## TaNi6Ga in P4/mmm
WC results
density of states within about 0.4 eV of the Fermi energy: 0.422 states/eV per atom

## Al3Co4Ge in Pmmm, No. 47, iron atom occupying a cobalt lattice site (next to 8 Al), 1 of 16 replaced
r2SCAN results
remark: doubtful
density of states within about 0.4 eV of the Fermi energy: 0.360 states/eV per atom
spin polarization near E_F: 41.99 %
net spin magnetic moment per cell: 6.094 Bohr magnetons
largest atomic spin magnetic moment: 1.083 Bohr magnetons

## TiAl2 in I4/mmm, neutral Al vacancy, 27-atom cell
PBEsol results
density of states within about 0.4 eV of the Fermi energy: 0.698 states/eV per atom

## SnPt2Sr2 in P-1, No. 2
HSE12 results
density of states within about 0.4 eV of the Fermi energy: 0.382 states/eV per atom

## MgSn2HgTe4 in P2/m, neutral Li interstitial, 32-atom cell
AM05 results
density of states within about 0.4 eV of the Fermi energy: 0.301 states/eV per atom

## NiMnPd6S8 in P2/m, No. 10
r2SCAN results
density of states within about 0.4 eV of the Fermi energy: 0.254 states/eV per atom
spin polarization near E_F: 3.37 %
largest atomic spin magnetic moment: 3.988 Bohr magnetons
excess enthalpy over a mechanical mixture of P42/m Pd3NiS4 and P42/m Pd3MnS4: 4.590 meV atom⁻¹

## In2ZnMg6 in P-62m, No. 189, copper atom occupying a magnesium lattice site (12-fold site), 1 of 18 replaced
r2SCAN+SOC results
density of states within about 0.4 eV of the Fermi energy: 0.365 states/eV per atom

## AuAg3Se2 in R32, No. 155, zinc atom occupying a gold lattice site, 1 of 4 replaced
PBEsol results
density of states within about 0.4 eV of the Fermi energy: 0.146 states/eV per atom

## LaRuSn3 in I4mm
PBEsol results
density of states within about 0.4 eV of the Fermi energy: 0.441 states/eV per atom

## Zn3Au2Rh in P4/mmm, No. 123
r2SCAN results
density of states within about 0.4 eV of the Fermi energy: 0.252 states/eV per atom
polycrystalline shear modulus in the Voigt-Reuss-Hill approximation: 40.23 GPa
modulus of elasticity (Hill average): 110.7 GPa
elastic constant C11: 185.6 GPa
elastic constant C12: 133.4 GPa
elastic constant C13: 131.9 GPa

## Ca2TiRh4As3 in P-4m2
LDA results
density of states within about 0.4 eV of the Fermi energy: 0.608 states/eV per atom

## GaCu2Au6 in C2/m, No. 12, neutral vacancy on the copper sublattice, supercell size: 36 atoms
HISS results
density of states within about 0.4 eV of the Fermi energy: 0.220 states/eV per atom

## MgBa8 in I4/mmm, No. 139, neutral vacancy on the barium sublattice (next to 12 Ba and 2 Mg), supercell size: 27 atoms
PBEsol results
density of states within about 0.4 eV of the Fermi energy: 1.473 states/eV per atom

## RhIr3Sr2 in R-3m, No. 166
TM results
density of states within about 0.4 eV of the Fermi energy: 0.969 states/eV per atom

## La6Sb2AsTe3 in P-1, No. 2
r2SCAN results
density of states within about 0.4 eV of the Fermi energy: 0.442 states/eV per atom

## CuSn2Sb3 in Cc, Bi substituting for Sn (site 2 of 2), 1 in 12
GAM results
density of states within about 0.4 eV of the Fermi energy: 0.194 states/eV per atom

## Na3AuIn2 in Fd-3m, neutral Au-on-Na antisite, 24-atom cell
PBEsol results
density of states within about 0.4 eV of the Fermi energy: 0.334 states/eV per atom

## HfB2 in P-3m1, No. 164
TM results
density of states within about 0.4 eV of the Fermi energy: 0.091 states/eV per atom

## Zr3N2 in Immm
AM05 results
density of states within about 0.4 eV of the Fermi energy: 0.432 states/eV per atom

## TaHfC2 in R-3m, No. 166, neutral vacancy on the hafnium sublattice, supercell size: 28 atoms
rSCAN results
density of states within about 0.4 eV of the Fermi energy: 0.185 states/eV per atom

## Hf2Ge in I4/mcm, No. 140, titanium atom occupying a hafnium lattice site, 1 of 16 replaced
MS2 results
density of states within about 0.4 eV of the Fermi energy: 0.453 states/eV per atom

## Y5Ge3C in P63/mcm, No. 193, silicon atom occupying a germanium lattice site, 1 of 12 replaced
r2SCAN results
density of states within about 0.4 eV of the Fermi energy: 0.486 states/eV per atom

## Cu6Sr2As5 in I4/mmm, No. 139
PBEsol results
density of states within about 0.4 eV of the Fermi energy: 0.310 states/eV per atom

## L12 SnPt3 in Pm-3m, No. 221, silicon atom occupying a tin lattice site, 25% Si substitution
HSE06 results
density of states within about 0.4 eV of the Fermi energy: 0.180 states/eV per atom

## CuPdHf in P4/nmm, No. 129, nickel atom occupying a palladium lattice site, 1 of 8 replaced
GAM results
density of states within about 0.4 eV of the Fermi energy: 0.439 states/eV per atom

## Al3CuNiPt in P3m1, No. 156
r2SCAN-L results
density of states within about 0.4 eV of the Fermi energy: 0.272 states/eV per atom

## AlHf3N in Cmcm, No. 63, silver atom occupying a hafnium lattice site (14-fold site), 1 of 18 replaced
rev-vdW-DF2 results
density of states within about 0.4 eV of the Fermi energy: 0.533 states/eV per atom

## RuW5Ta6 in Immm, No. 71
SOGGA results
density of states within about 0.4 eV of the Fermi energy: 0.559 states/eV per atom

## Rh3Mg2Si in Cmmm, No. 65, neutral silicon-on-magnesium antisite (next to 2 Mg, 8 Rh and 4 Si), supercell size: 36 atoms
HSE06 results
density of states within about 0.4 eV of the Fermi energy: 0.141 states/eV per atom

## AlRhY4 in F-43m, No. 216, germanium atom occupying an aluminum lattice site, 1 of 4 replaced
HSE06 results
density of states within about 0.4 eV of the Fermi energy: 0.623 states/eV per atom

## BiInAuNi3 in P3m1, No. 156, neutral vacancy on the nickel sublattice (next to 2 Au, 3 Bi, 3 In and 6 Ni), supercell size: 36 atoms
PBEsol results
density of states within about 0.4 eV of the Fermi energy: 0.585 states/eV per atom

## NbS in P3m1, Ni substituting for Nb, 1 in 18
PBEsol results
density of states within about 0.4 eV of the Fermi energy: 0.527 states/eV per atom